When Ag4PtPd4 in No. 139 is calculated with DFT-PBEsol, the bulk modulus is 170 GPa.